Calculated properties

Task: estimate the r²SCAN+rVV10 result for Cs6H4IBr in C2/m.
Answer: electron effective mass m* 0.51 m_0

Q: What does BLYP give for barium metatantalate in P-31m (remark: doubtful)?
A: The electron effective mass m* is 4.92 m_0.

Task: estimate the PBEsol+D3(BJ) result for Hg2SiSe2S2 in P1.
Answer: electron effective mass m* 0.16 m_0

Task: estimate the PBEsol result for PdRb2F2Br2 in Pmm2.
Answer: electron effective mass m* 1.13 m_0

Task: estimate the PBEsol result for SnMg4S4Te in R3m.
Answer: electron effective mass m* 0.35 m_0

Task: estimate the LDA result for Bi3InS6 in R3m.
Answer: electron effective mass m* 0.20 m_0

Q: What does HISS give for TlAl2Ir3Mn3Ta3 in Imm2 (remark: doubtful)?
A: The electron effective mass m* is 0.33 m_0.

Q: What does LMBJ give for GaAl4P2As3 in I-4m2 (remark: doubtful)?
A: The electron effective mass m* is 0.38 m_0.

Task: estimate the PBEsol result for GaTlLi2Se4 in I-4.
Answer: electron effective mass m* 0.21 m_0

Q: What does AM05 give for SnCsH in Ama2?
A: The electron effective mass m* is 0.27 m_0.

Q: What does HLE17 give for ZnCuRbSe2 in Cmme?
A: The electron effective mass m* is 0.32 m_0.

Task: estimate the r²SCAN+rVV10 result for RuNO2F6 in Cmmm (remark: doubtful).
Answer: electron effective mass m* 6.14 m_0

Task: estimate the r²SCAN+D3(BJ)-ATM result for ScBi2O4F in C2/m.
Answer: electron effective mass m* 0.43 m_0

Q: What does mBEEF give for Al2Ag2Se2TeS in P1?
A: The electron effective mass m* is 0.19 m_0.

Q: What does AM05 give for NbScS4 in P2/c (remark: doubtful: the gap is so narrow that the bands may be inverted)?
A: The electron effective mass m* is 0.25 m_0.

Q: What does optB86b-vdW give for ZrRbKClI3Br2 in P1?
A: The electron effective mass m* is 1.35 m_0.

Task: estimate the r2SCAN result for LuSi2NbO8 in I-4m2 (remark: doubtful: two programs disagree under PBEsol).
Answer: electron effective mass m* 2.34 m_0

Task: estimate the r2SCAN result for NbOCl2Br in C2/m.
Answer: electron effective mass m* 1.20 m_0

Q: What does LAK give for AlZnSbTe in R3m?
A: The electron effective mass m* is 0.16 m_0.

Q: What does optPBE-vdW give for magnesium orthogermanate in Imma?
A: The electron effective mass m* is 0.37 m_0.

Q: What does PBEsol give for BeAg2GeO4 in I-4?
A: The electron effective mass m* is 0.28 m_0.

Task: estimate the BEEF-vdW result for Ag4Ti2SeSTe4 in Cm.
Answer: electron effective mass m* 0.60 m_0

Task: estimate the HLE17 result for As4S7 in P-1.
Answer: electron effective mass m* 0.52 m_0

Task: estimate the OFR2 result for In3Ga5P8 in P3m1.
Answer: electron effective mass m* 0.17 m_0